First-principles data

Q: What does rev-vdW-DF2 give for an ordered monolayer of the carboxylic acid C11H5F17O2 (R-COOH → RCOO* + H*, R = 1H,1H,2H,2H-perfluorodecyl, H* on a surface anion) on adsorbate-free rutile-type TiO$_{2}$(110) (remark: not checked against measurements; sensitive to the slab's thickness; a small difference, which magnifies errors)?
A: The reaction energy per added molecule (on going from 2.09 to 2.61 per nm², negative if favourable) is -2.3 eV.

Task: estimate the r²SCAN+rVV10 on rev-vdW-DF2 geometries result for an ordered monolayer of the sulfonic acid C18H38O3S (R-SO3H → RSO3* + H*, R = octadecyl, H* on a surface anion) on pristine (001) facet of monoclinic-phase ZrO$_{2}$ (remark: not checked against measurements; the surface may rebuild to a lower form; a small difference, which magnifies errors; at one density or more, includes a rearrangement of the surface).
Answer: reaction energy per added molecule (on going from 2.48 to 3.73 per nm², negative if favourable) -4.7 eV

Q: What does BEEF-vdW on rev-vdW-DF2 geometries give for an ordered monolayer of the amine C12H27N (R-NH2 → RNH2*, R = dodecyl) on bare tetragonal SrTiO3(001), TiO2-ended (remark: not checked against measurements; a small difference, which magnifies errors)?
A: The reaction energy per added molecule (on going from 3.30 to 4.95 per nm², negative if favourable) is -1.3 eV.

Task: estimate the rev-vdW-DF2 result for an ordered monolayer of the alcohol C12H26O (R-OH → RO* + ½ H2, R = dodecyl) on adsorbate-free Pt(111) surface (remark: not checked against measurements; a small difference, which magnifies errors).
Answer: reaction energy per added molecule (on going from 3.75 to 4.28 per nm², negative if favourable) 0.1 eV and reaction energy per added molecule (on going from 4.28 to 5.00 per nm², negative if favourable) -0.5 eV

Task: estimate the rev-vdW-DF2 result for an ordered monolayer of the thiol C12H23F3S (R-SH → RS* + ½ H2, R = 12,12,12-trifluorododecyl) on adsorbate-free Ta(110) surface (remark: not checked against measurements; a small difference, which magnifies errors).
Answer: reaction energy per added molecule (on going from 3.26 to 3.72 per nm², negative if favourable) -2.8 eV and reaction energy per added molecule (on going from 3.72 to 4.35 per nm², negative if favourable) -3.4 eV

Task: estimate the r²SCAN+rVV10 on rev-vdW-DF2 geometries result for an ordered monolayer of the phosphonic acid C11H25O3P (R-PO(OH)2 → RPO3H* + H*, R = undecyl, H* on a surface anion) on bare AlN(10-10) surface (remark: not checked against measurements; a small difference, which magnifies errors; at one density or more, protons moved, so the layer isn't quite the equation's product; at one density or more, the molecules pull a cation off the surface, and may etch it).
Answer: reaction energy per added molecule (on going from 3.24 to 4.32 per nm², negative if favourable) -4.2 eV

Q: What does BEEF-vdW on rev-vdW-DF2 geometries give for an ordered monolayer of the carboxylic acid C13H23F3O2 (R-COOH → RCOO* + H*, R = 12,12,12-trifluorododecyl, H* on a surface anion) on bare monoclinic HfO2(001) (remark: not checked against measurements; the surface may rebuild to a lower form; a small difference, which magnifies errors; at one density or more, includes a rearrangement of the surface)?
A: The reaction energy per added molecule (on going from 2.53 to 3.79 per nm², negative if favourable) is -2.1 eV.